Simulation summary

Task: estimate the PET-OMat-S (machine-learned potential) result for Ag$_{3}$AuSb$_{4}$Te$_{4}$ (Cm).
Answer: transverse elastic wave velocity in the polycrystal 1.398 km s⁻¹ and elastic Debye temperature θ$_{D}$ 150.6 K